Lu2O3 (Ia-3, no. 206), H in an interstitial position
functional: r²SCAN with HSE06 band edges
transition level ε(+/-) measured from the VBM: 3.24 eV
transition level ε(+/-) measured down from the CBM: 2.11 eV